We ran r²SCAN on Zr<sub>3</sub>Tc<sub>2</sub>Al (P4/mmm, tetragonal) and found that its average QTAIM charge of Zr is 1.27 e, its average QTAIM charge of Tc is -1.51 e and its average QTAIM charge of Al is -0.81 e.
When RbK3In2Br6 (C2/m) is calculated with r²SCAN+rVV10, the average QTAIM charge of Rb is 0.83 e, the average QTAIM charge of K is 0.84 e, the average QTAIM charge of In is 0.72 e and the average QTAIM charge of Br is -0.80 e.
When Rb<sub>4</sub>CaCd<sub>3</sub>Cl<sub>12</sub> (Im-3m, cubic) is calculated with r²SCAN+rVV10, the average QTAIM charge of Rb is 0.90 e, the average QTAIM charge of Ca is 1.57 e, the average QTAIM charge of Cd is 1.24 e and the average QTAIM charge of Cl is -0.74 e.
We ran r²SCAN+rVV10 on Gd(NO<sub>3</sub>)<sub>3</sub> (P2<sub>1</sub>/c, monoclinic) and found that its average QTAIM charge of Gd is 2.28 e, its average QTAIM charge of N is 0.90 e and its average QTAIM charge of O is -0.55 e.